Calculated properties

OsRe₇ (P6̄m2)
functional: WC
remark: doubtful: it includes the strain energy of another functional's geometry
ΔE_mix vs. P63/mmc Re and P63/mmc Os: -31.20 meV per atom